{"formula": "BaSn3S4", "sg": "#6", "xc": "r2SCAN", "net magnetic moment μ [Bohr magnetons per atom]": 0.00}
{"formula": "barium orthotitanate", "sg": "#139", "observed": "Ba2TiO4 (P21/c): density 5.3 g/cm³ (pycnometric)", "xc": "r2SCAN+rVV10", "mass per unit volume [g cm⁻³]": 6.06, "formation energy with respect to competing phases [meV per atom]": -10, "cohesion energy [eV/atom]": 6.31}
{"formula": "Co2AuTe4", "sg": "#12", "case": "(101)-oriented surface, without spin polarization", "xc": "r2SCAN+rVV10", "work function φ [eV]": 4.76}
{"formula": "Pb3Bi2Se6", "sg": "#166", "xc": "optB86b-vdW", "formation energy per atom [eV/atom]": -0.48}